Simulation summary

Q: What does optB88-vdW//r²SCAN+rVV10 give for (cyclopentadienyl)tris(dimethylamido)hafnium adsorbed on a full inhibitor layer of hexafluoroacetylacetone (enol) (bound by Hhfac + NH2* → C5HO2F6* + NH3; 1.7 per nm²), less one molecule per cell, on amorphous Si3N4 with 4.3 NH2 and 4.3 NH per 100 Å² of surface (1.16 nm² cell) (remark: not checked against measurements; one patch of a glass that a learned potential made; the slab has a lower form)?
A: The adsorption energy for molecular (undissociated) adsorption, negative if favourable is -1.40 eV.